First-principles data

We ran PBEsol on HSE06 geometries on Mg_Al–Mg_Al in corundum (Al2O3) (charge 0, spin 1, about Ci symmetry, nucleus: O with 2 Al at 1.84 to 1.96 Å and 2 Mg at 2.01 to 2.25 Å, with the most spin, mean of 2 alike) and found that its isotropic part of the ¹⁷O hyperfine tensor is -9.59 MHz, its ¹⁷O dipolar hyperfine coupling T (A∥ = a_iso + 2T) is -38.0 MHz, its e²qQ/h for ¹⁷O is -8.04 MHz and its Voronoi atomic spin population ρ is 0.499 electrons.